Relaxed structures from a DFT study of the etch step *RuCl3 + *Cl → RuCl4(g) (the Ru is an adatom, and takes Cl from the terrace) on Ru(10-10) with 1.1 Cl per nm² on its terrace

They can include metastable forms and reference structures, such as a clean host or a free molecule. Learned potentials proposed many of the starting structures, and made any amorphous part.

A slab (Cl4Ru65), relaxed in r2SCAN+rVV10 with the first 32 atoms held:
69
Lattice="10.788 0 0 -5.394 8.5036 0 0 0 22.5" pbc="T T F"
Ru 0 1.063 6
Ru 2.697 1.063 6
Ru 5.394 1.063 6
Ru 8.091 1.063 6
Ru -2.697 5.315 6
Ru 0 5.315 6
Ru 2.697 5.315 6
Ru 5.394 5.315 6
Ru -1.349 3.189 6.779
Ru 1.349 3.189 6.779
Ru 4.046 3.189 6.779
Ru 6.743 3.189 6.779
Ru -4.045 7.441 6.779
Ru -1.348 7.441 6.779
Ru 1.349 7.441 6.779
Ru 4.046 7.441 6.779
Ru 1.349 1.063 8.336
Ru 4.045 1.063 8.336
Ru 6.743 1.063 8.336
Ru 9.44 1.063 8.336
Ru -1.349 5.315 8.336
Ru 1.349 5.315 8.336
Ru 4.046 5.315 8.336
Ru 6.743 5.315 8.336
Ru 0 3.189 9.114
Ru 2.697 3.189 9.114
Ru 5.394 3.189 9.114
Ru 8.091 3.189 9.114
Ru -2.697 7.441 9.114
Ru 0 7.441 9.114
Ru 2.697 7.441 9.114
Ru 5.394 7.441 9.114
Ru 0 1.06 10.709
Ru 2.694 1.057 10.707
Ru 5.389 1.062 10.705
Ru 8.091 1.059 10.704
Ru -2.697 5.323 10.711
Ru -0.011 5.313 10.688
Ru 2.699 5.317 10.695
Ru 5.407 5.314 10.678
Ru -1.352 3.195 11.476
Ru 1.343 3.202 11.489
Ru 4.052 3.197 11.474
Ru 6.744 3.189 11.472
Ru -4.049 7.435 11.489
Ru -1.337 7.442 11.468
Ru 1.34 7.442 11.486
Ru 4.048 7.44 11.462
Ru 9.438 1.047 13.005
Ru 1.343 1.059 12.977
Ru 4.039 1.058 12.996
Ru 6.736 1.094 12.997
Ru -1.341 5.334 13.001
Ru 1.353 5.323 13.006
Ru 4.044 5.336 12.982
Ru 6.742 5.292 12.987
Ru -0.018 3.179 13.733
Ru 2.674 3.183 13.719
Ru 8.102 3.188 13.689
Ru -2.707 7.438 13.741
Ru 2.697 7.443 13.746
Ru 0.002 7.452 13.74
Ru 5.409 3.173 13.771
Ru 5.419 7.425 13.778
Ru 2.867 5.325 15.2
Cl -4.006 7.548 15.739
Cl 1.33 3.227 15.791
Cl 1.363 7.119 15.791
Cl 4.783 4.082 15.882

A slab (Cl4Ru65), relaxed in r2SCAN+rVV10 with the first 32 atoms held:
69
Lattice="10.788 0 0 -5.394 8.5036 0 0 0 22.5" pbc="T T F"
Ru 0 1.063 6
Ru 2.697 1.063 6
Ru 5.394 1.063 6
Ru 8.091 1.063 6
Ru -2.697 5.315 6
Ru 0 5.315 6
Ru 2.697 5.315 6
Ru 5.394 5.315 6
Ru -1.349 3.189 6.779
Ru 1.349 3.189 6.779
Ru 4.046 3.189 6.779
Ru 6.743 3.189 6.779
Ru -4.045 7.441 6.779
Ru -1.348 7.441 6.779
Ru 1.349 7.441 6.779
Ru 4.046 7.441 6.779
Ru 1.349 1.063 8.336
Ru 4.045 1.063 8.336
Ru 6.743 1.063 8.336
Ru 9.44 1.063 8.336
Ru -1.349 5.315 8.336
Ru 1.349 5.315 8.336
Ru 4.046 5.315 8.336
Ru 6.743 5.315 8.336
Ru 0 3.189 9.114
Ru 2.697 3.189 9.114
Ru 5.394 3.189 9.114
Ru 8.091 3.189 9.114
Ru -2.697 7.441 9.114
Ru 0 7.441 9.114
Ru 2.697 7.441 9.114
Ru 5.394 7.441 9.114
Ru 0 1.057 10.707
Ru 2.696 1.056 10.702
Ru 5.395 1.065 10.705
Ru 8.091 1.056 10.708
Ru -2.696 5.323 10.716
Ru -0.012 5.31 10.684
Ru 2.698 5.316 10.7
Ru 5.408 5.318 10.682
Ru -1.349 3.192 11.478
Ru 1.337 3.196 11.466
Ru 4.052 3.203 11.485
Ru 6.748 3.194 11.47
Ru -4.051 7.442 11.495
Ru -1.339 7.438 11.458
Ru 1.341 7.434 11.483
Ru 4.045 7.437 11.478
Ru 4.045 1.032 12.987
Ru 1.349 1.092 12.98
Ru 6.741 1.086 12.994
Ru 9.44 1.058 13.01
Ru -1.346 5.336 12.999
Ru 1.348 5.295 12.992
Ru 6.723 5.293 12.997
Ru 4.048 5.363 13.032
Ru 2.716 3.168 13.691
Ru 5.404 3.187 13.727
Ru 8.086 3.186 13.691
Ru -2.709 7.43 13.737
Ru 0.002 7.454 13.726
Ru -0.009 3.172 13.779
Ru 2.689 7.428 13.76
Ru 5.434 7.462 13.769
Ru 2.561 5.273 15.207
Cl -3.997 7.517 15.741
Cl 4.061 3.473 15.765
Cl 1.348 7.266 15.794
Cl 0.566 3.857 15.984

A slab (Cl4Ru65, net moment 1.1 μB), relaxed in r2SCAN+rVV10 with the first 32 atoms held:
69
Lattice="10.788 0 0 -5.394 8.5036 0 0 0 22.5" pbc="T T F"
Ru 0 1.063 6
Ru 2.697 1.063 6
Ru 5.394 1.063 6
Ru 8.091 1.063 6
Ru -2.697 5.315 6
Ru 0 5.315 6
Ru 2.697 5.315 6
Ru 5.394 5.315 6
Ru -1.349 3.189 6.779
Ru 1.349 3.189 6.779
Ru 4.046 3.189 6.779
Ru 6.743 3.189 6.779
Ru -4.045 7.441 6.779
Ru -1.348 7.441 6.779
Ru 1.349 7.441 6.779
Ru 4.046 7.441 6.779
Ru 1.349 1.063 8.336
Ru 4.045 1.063 8.336
Ru 6.743 1.063 8.336
Ru 9.44 1.063 8.336
Ru -1.349 5.315 8.336
Ru 1.349 5.315 8.336
Ru 4.046 5.315 8.336
Ru 6.743 5.315 8.336
Ru 0 3.189 9.114
Ru 2.697 3.189 9.114
Ru 5.394 3.189 9.114
Ru 8.091 3.189 9.114
Ru -2.697 7.441 9.114
Ru 0 7.441 9.114
Ru 2.697 7.441 9.114
Ru 5.394 7.441 9.114
Ru 0 1.058 10.706
Ru 2.697 1.056 10.701
Ru 5.394 1.065 10.703
Ru 8.092 1.056 10.705
Ru -2.697 5.323 10.716
Ru -0.016 5.311 10.681
Ru 2.696 5.315 10.699
Ru 5.406 5.318 10.681
Ru -1.35 3.19 11.477
Ru 1.339 3.196 11.47
Ru 4.053 3.203 11.486
Ru 6.748 3.195 11.469
Ru -4.052 7.443 11.494
Ru -1.339 7.44 11.464
Ru 1.339 7.435 11.482
Ru 4.048 7.436 11.478
Ru 4.046 1.034 12.983
Ru 1.351 1.09 12.978
Ru 6.743 1.084 12.987
Ru 9.442 1.06 13.004
Ru -1.347 5.336 12.993
Ru 1.34 5.298 12.983
Ru 6.723 5.294 12.992
Ru 4.046 5.358 13.025
Ru 2.722 3.173 13.696
Ru 5.404 3.179 13.736
Ru 8.088 3.19 13.691
Ru -2.717 7.429 13.74
Ru 2.679 7.433 13.746
Ru 0.012 7.457 13.733
Ru -0.007 3.171 13.773
Ru 5.427 7.453 13.764
Ru 2.581 5.276 15.213
Cl -4.007 7.559 15.742
Cl 4.089 3.337 15.806
Cl 1.399 7.389 15.821
Cl 0.546 3.901 15.96

A slab (Cl4Ru65), relaxed in r2SCAN+rVV10 with the first 32 atoms held:
69
Lattice="10.788 0 0 -5.394 8.5036 0 0 0 22.5" pbc="T T F"
Ru 0 1.063 6
Ru 2.697 1.063 6
Ru 5.394 1.063 6
Ru 8.091 1.063 6
Ru -2.697 5.315 6
Ru 0 5.315 6
Ru 2.697 5.315 6
Ru 5.394 5.315 6
Ru -1.349 3.189 6.779
Ru 1.349 3.189 6.779
Ru 4.046 3.189 6.779
Ru 6.743 3.189 6.779
Ru -4.045 7.441 6.779
Ru -1.348 7.441 6.779
Ru 1.349 7.441 6.779
Ru 4.046 7.441 6.779
Ru 1.349 1.063 8.336
Ru 4.045 1.063 8.336
Ru 6.743 1.063 8.336
Ru 9.44 1.063 8.336
Ru -1.349 5.315 8.336
Ru 1.349 5.315 8.336
Ru 4.046 5.315 8.336
Ru 6.743 5.315 8.336
Ru 0 3.189 9.114
Ru 2.697 3.189 9.114
Ru 5.394 3.189 9.114
Ru 8.091 3.189 9.114
Ru -2.697 7.441 9.114
Ru 0 7.441 9.114
Ru 2.697 7.441 9.114
Ru 5.394 7.441 9.114
Ru -0.001 1.062 10.693
Ru 2.698 1.064 10.697
Ru 5.397 1.056 10.709
Ru 8.085 1.067 10.705
Ru -2.716 5.316 10.693
Ru -0.004 5.318 10.699
Ru 2.712 5.311 10.682
Ru 5.394 5.319 10.726
Ru -1.358 3.2 11.482
Ru 1.357 3.191 11.464
Ru 4.049 3.182 11.473
Ru 6.736 3.203 11.482
Ru -4.04 7.445 11.486
Ru -1.356 7.435 11.486
Ru 1.356 7.427 11.476
Ru 4.041 7.438 11.466
Ru 9.432 1.032 12.983
Ru 1.346 1.082 12.982
Ru 4.052 1.056 13.004
Ru 6.739 1.078 12.992
Ru -1.333 5.346 13.028
Ru 1.353 5.289 12.991
Ru 4.025 5.308 12.991
Ru 6.756 5.306 13.031
Ru -0.022 3.161 13.69
Ru 5.384 3.179 13.698
Ru 8.088 3.178 13.73
Ru -2.714 7.515 13.745
Ru 2.696 7.453 13.72
Ru 5.391 7.488 13.722
Ru 2.704 3.167 13.787
Ru 0.01 7.415 13.759
Ru 0.157 5.264 15.201
Cl -4.072 6.455 15.459
Cl -1.358 3.475 15.768
Cl 1.356 7.268 15.796
Cl 2.158 3.855 15.998

A slab (Cl4Ru65, net moment 4 μB), relaxed in r2SCAN+rVV10 with the first 32 atoms held:
69
Lattice="10.788 0 0 -5.394 8.5036 0 0 0 22.5" pbc="T T F"
Ru 0 1.063 6
Ru 2.697 1.063 6
Ru 5.394 1.063 6
Ru 8.091 1.063 6
Ru -2.697 5.315 6
Ru 0 5.315 6
Ru 2.697 5.315 6
Ru 5.394 5.315 6
Ru -1.349 3.189 6.779
Ru 1.349 3.189 6.779
Ru 4.046 3.189 6.779
Ru 6.743 3.189 6.779
Ru -4.045 7.441 6.779
Ru -1.348 7.441 6.779
Ru 1.349 7.441 6.779
Ru 4.046 7.441 6.779
Ru 1.349 1.063 8.336
Ru 4.045 1.063 8.336
Ru 6.743 1.063 8.336
Ru 9.44 1.063 8.336
Ru -1.349 5.315 8.336
Ru 1.349 5.315 8.336
Ru 4.046 5.315 8.336
Ru 6.743 5.315 8.336
Ru 0 3.189 9.114
Ru 2.697 3.189 9.114
Ru 5.394 3.189 9.114
Ru 8.091 3.189 9.114
Ru -2.697 7.441 9.114
Ru 0 7.441 9.114
Ru 2.697 7.441 9.114
Ru 5.394 7.441 9.114
Ru -0.001 1.062 10.694
Ru 2.698 1.064 10.699
Ru 5.396 1.056 10.705
Ru 8.086 1.067 10.704
Ru -2.715 5.316 10.693
Ru -0.002 5.317 10.7
Ru 2.716 5.312 10.68
Ru 5.395 5.319 10.726
Ru -1.359 3.199 11.485
Ru 1.356 3.192 11.471
Ru 4.049 3.183 11.474
Ru 6.737 3.204 11.485
Ru -4.04 7.446 11.486
Ru -1.356 7.435 11.486
Ru 1.358 7.43 11.476
Ru 4.04 7.44 11.471
Ru 9.435 1.032 12.981
Ru 1.344 1.078 12.983
Ru 4.049 1.056 12.999
Ru 6.738 1.079 12.985
Ru -1.333 5.343 13.024
Ru 1.362 5.295 12.982
Ru 4.027 5.314 12.987
Ru 6.758 5.306 13.028
Ru -0.024 3.168 13.696
Ru 5.384 3.182 13.699
Ru 8.087 3.164 13.739
Ru 0.022 7.424 13.748
Ru -2.71 7.506 13.744
Ru 2.687 7.457 13.73
Ru 5.395 7.478 13.724
Ru 2.702 3.166 13.776
Ru 0.131 5.271 15.209
Cl -4.062 6.444 15.463
Cl -1.405 3.379 15.819
Cl 1.306 7.389 15.824
Cl 2.171 3.905 15.968

A slab (Cl4Ru65, net moment 1.1 μB), relaxed in r2SCAN+rVV10 with the first 32 atoms held:
69
Lattice="10.788 0 0 -5.394 8.5036 0 0 0 22.5" pbc="T T F"
Ru 0 1.063 6
Ru 2.697 1.063 6
Ru 5.394 1.063 6
Ru 8.091 1.063 6
Ru -2.697 5.315 6
Ru 0 5.315 6
Ru 2.697 5.315 6
Ru 5.394 5.315 6
Ru -1.349 3.189 6.779
Ru 1.349 3.189 6.779
Ru 4.046 3.189 6.779
Ru 6.743 3.189 6.779
Ru -4.045 7.441 6.779
Ru -1.348 7.441 6.779
Ru 1.349 7.441 6.779
Ru 4.046 7.441 6.779
Ru 1.349 1.063 8.336
Ru 4.045 1.063 8.336
Ru 6.743 1.063 8.336
Ru 9.44 1.063 8.336
Ru -1.349 5.315 8.336
Ru 1.349 5.315 8.336
Ru 4.046 5.315 8.336
Ru 6.743 5.315 8.336
Ru 0 3.189 9.114
Ru 2.697 3.189 9.114
Ru 5.394 3.189 9.114
Ru 8.091 3.189 9.114
Ru -2.697 7.441 9.114
Ru 0 7.441 9.114
Ru 2.697 7.441 9.114
Ru 5.394 7.441 9.114
Ru -0.002 1.06 10.706
Ru 2.695 1.057 10.704
Ru 5.391 1.061 10.705
Ru 8.091 1.057 10.704
Ru -2.697 5.323 10.714
Ru -0.017 5.314 10.68
Ru 2.698 5.317 10.695
Ru 5.408 5.313 10.675
Ru -1.353 3.193 11.476
Ru 1.341 3.204 11.486
Ru 4.056 3.195 11.473
Ru 6.743 3.189 11.472
Ru -4.05 7.438 11.486
Ru -1.337 7.443 11.473
Ru 1.339 7.438 11.49
Ru 4.051 7.436 11.463
Ru 9.439 1.046 12.999
Ru 1.341 1.063 12.972
Ru 4.042 1.062 12.993
Ru 6.735 1.096 12.994
Ru -1.338 5.333 12.996
Ru 1.346 5.322 13.006
Ru 4.046 5.334 12.976
Ru 6.739 5.292 12.983
Ru -0.017 3.179 13.736
Ru 2.679 3.179 13.706
Ru 8.102 3.191 13.693
Ru -2.714 7.436 13.739
Ru 2.686 7.435 13.744
Ru 0.014 7.455 13.746
Ru 5.4 3.177 13.781
Ru 5.419 7.432 13.77
Ru 2.865 5.3 15.2
Cl -4.013 7.52 15.741
Cl 1.325 3.277 15.797
Cl 1.416 7.266 15.825
Cl 4.867 4.033 15.947

A slab (Cl4Ru65, net moment 0.2 μB), relaxed in r2SCAN+rVV10 with the first 32 atoms held:
69
Lattice="10.788 0 0 -5.394 8.5036 0 0 0 22.5" pbc="T T F"
Ru 0 1.063 6
Ru 2.697 1.063 6
Ru 5.394 1.063 6
Ru 8.091 1.063 6
Ru -2.697 5.315 6
Ru 0 5.315 6
Ru 2.697 5.315 6
Ru 5.394 5.315 6
Ru -1.349 3.189 6.779
Ru 1.349 3.189 6.779
Ru 4.046 3.189 6.779
Ru 6.743 3.189 6.779
Ru -4.045 7.441 6.779
Ru -1.348 7.441 6.779
Ru 1.349 7.441 6.779
Ru 4.046 7.441 6.779
Ru 1.349 1.063 8.336
Ru 4.045 1.063 8.336
Ru 6.743 1.063 8.336
Ru 9.44 1.063 8.336
Ru -1.349 5.315 8.336
Ru 1.349 5.315 8.336
Ru 4.046 5.315 8.336
Ru 6.743 5.315 8.336
Ru 0 3.189 9.114
Ru 2.697 3.189 9.114
Ru 5.394 3.189 9.114
Ru 8.091 3.189 9.114
Ru -2.697 7.441 9.114
Ru 0 7.441 9.114
Ru 2.697 7.441 9.114
Ru 5.394 7.441 9.114
Ru -0.005 1.066 10.692
Ru 2.696 1.063 10.706
Ru 5.399 1.059 10.692
Ru 8.091 1.063 10.709
Ru -2.697 5.318 10.703
Ru 0 5.314 10.7
Ru 2.697 5.312 10.703
Ru 5.394 5.314 10.699
Ru -1.347 3.189 11.473
Ru 1.342 3.191 11.479
Ru 4.051 3.182 11.487
Ru 6.747 3.183 11.467
Ru -4.051 7.448 11.487
Ru -1.342 7.439 11.479
Ru 1.347 7.441 11.473
Ru 4.041 7.447 11.467
Ru 4.031 1.041 13.005
Ru 1.362 1.085 13.005
Ru 6.735 1.064 12.998
Ru 9.447 1.062 12.997
Ru -1.344 5.305 12.998
Ru 1.345 5.325 12.998
Ru 4.051 5.337 12.984
Ru 6.736 5.293 12.984
Ru 2.722 3.214 13.711
Ru 5.411 3.188 13.724
Ru 8.089 3.184 13.698
Ru -2.722 7.415 13.71
Ru 2.698 7.448 13.698
Ru 5.377 7.44 13.724
Ru -0.009 3.202 13.769
Ru 0.009 7.427 13.768
Ru 2.698 1.063 15.347
Cl 4.07 3.016 15.791
Cl -4.068 7.613 15.791
Cl 0.747 2.386 15.89
Cl -0.745 8.243 15.89

A slab (Cl4Ru65, net moment 0.3 μB), relaxed in r2SCAN+rVV10 with the first 32 atoms held:
69
Lattice="10.788 0 0 -5.394 8.5036 0 0 0 22.5" pbc="T T F"
Ru 0 1.063 6
Ru 2.697 1.063 6
Ru 5.394 1.063 6
Ru 8.091 1.063 6
Ru -2.697 5.315 6
Ru 0 5.315 6
Ru 2.697 5.315 6
Ru 5.394 5.315 6
Ru -1.349 3.189 6.779
Ru 1.349 3.189 6.779
Ru 4.046 3.189 6.779
Ru 6.743 3.189 6.779
Ru -4.045 7.441 6.779
Ru -1.348 7.441 6.779
Ru 1.349 7.441 6.779
Ru 4.046 7.441 6.779
Ru 1.349 1.063 8.336
Ru 4.045 1.063 8.336
Ru 6.743 1.063 8.336
Ru 9.44 1.063 8.336
Ru -1.349 5.315 8.336
Ru 1.349 5.315 8.336
Ru 4.046 5.315 8.336
Ru 6.743 5.315 8.336
Ru 0 3.189 9.114
Ru 2.697 3.189 9.114
Ru 5.394 3.189 9.114
Ru 8.091 3.189 9.114
Ru -2.697 7.441 9.114
Ru 0 7.441 9.114
Ru 2.697 7.441 9.114
Ru 5.394 7.441 9.114
Ru 0 1.066 10.703
Ru 2.697 1.063 10.7
Ru 5.394 1.06 10.703
Ru 8.091 1.063 10.699
Ru -2.702 5.318 10.692
Ru 0 5.315 10.707
Ru 2.702 5.311 10.692
Ru 5.394 5.315 10.709
Ru -1.354 3.196 11.487
Ru 1.355 3.187 11.479
Ru 4.044 3.189 11.473
Ru 6.738 3.195 11.466
Ru -4.044 7.44 11.473
Ru -1.355 7.442 11.479
Ru 1.354 7.433 11.487
Ru 4.05 7.434 11.466
Ru 9.434 1.041 12.984
Ru 1.353 1.053 12.998
Ru 4.042 1.073 12.998
Ru 6.749 1.085 12.984
Ru -1.334 5.337 13.005
Ru 1.334 5.293 13.005
Ru 4.038 5.316 12.998
Ru 6.75 5.313 12.998
Ru -0.025 3.163 13.71
Ru 5.396 3.194 13.698
Ru 8.074 3.189 13.725
Ru 2.715 7.441 13.725
Ru 5.392 7.435 13.697
Ru 0.025 7.467 13.71
Ru 2.707 3.176 13.768
Ru -2.706 7.453 13.768
Ru 0 5.315 15.345
Cl -1.376 3.361 15.791
Cl 1.377 7.269 15.791
Cl 1.949 3.987 15.89
Cl -1.95 6.642 15.89

A slab (Cl4Ru65), relaxed in r2SCAN+rVV10 with the first 32 atoms held:
69
Lattice="10.788 0 0 -5.394 8.5036 0 0 0 22.5" pbc="T T F"
Ru 0 1.063 6
Ru 2.697 1.063 6
Ru 5.394 1.063 6
Ru 8.091 1.063 6
Ru -2.697 5.315 6
Ru 0 5.315 6
Ru 2.697 5.315 6
Ru 5.394 5.315 6
Ru -1.349 3.189 6.779
Ru 1.349 3.189 6.779
Ru 4.046 3.189 6.779
Ru 6.743 3.189 6.779
Ru -4.045 7.441 6.779
Ru -1.348 7.441 6.779
Ru 1.349 7.441 6.779
Ru 4.046 7.441 6.779
Ru 1.349 1.063 8.336
Ru 4.045 1.063 8.336
Ru 6.743 1.063 8.336
Ru 9.44 1.063 8.336
Ru -1.349 5.315 8.336
Ru 1.349 5.315 8.336
Ru 4.046 5.315 8.336
Ru 6.743 5.315 8.336
Ru 0 3.189 9.114
Ru 2.697 3.189 9.114
Ru 5.394 3.189 9.114
Ru 8.091 3.189 9.114
Ru -2.697 7.441 9.114
Ru 0 7.441 9.114
Ru 2.697 7.441 9.114
Ru 5.394 7.441 9.114
Ru 0 1.062 10.7
Ru 2.701 1.072 10.698
Ru 5.39 1.071 10.698
Ru 8.091 1.063 10.7
Ru -2.706 5.318 10.707
Ru 0.009 5.317 10.707
Ru 2.7 5.314 10.704
Ru 5.392 5.314 10.703
Ru -1.348 3.177 11.495
Ru 1.353 3.181 11.473
Ru 4.046 3.193 11.459
Ru 6.738 3.181 11.473
Ru -4.051 7.44 11.475
Ru -1.349 7.44 11.479
Ru 1.354 7.439 11.475
Ru 4.045 7.426 11.48
Ru 9.44 1.02 12.997
Ru 1.344 1.057 12.996
Ru 4.045 1.084 12.997
Ru 6.747 1.057 12.997
Ru -1.348 5.313 13.014
Ru 1.319 5.307 12.985
Ru 4.045 5.29 13
Ru 6.773 5.306 12.985
Ru -0.017 3.188 13.692
Ru 8.108 3.188 13.692
Ru -2.676 7.459 13.679
Ru -0.021 7.458 13.679
Ru 2.681 3.202 13.772
Ru 5.411 3.202 13.772
Ru 2.66 7.481 13.754
Ru 5.431 7.481 13.753
Ru 4.044 4.757 15.57
Cl 2.406 6.452 15.86
Cl 5.683 6.45 15.858
Cl 2.398 3.132 16.091
Cl 5.687 3.13 16.091
